r2SCAN run on BaMoS₃ (P321) finished: energy of formation = -1.30 eV/atom
r2SCAN+rVV10 run on ScPS₄ (P-1) finished: energy of formation = -1.09 eV/atom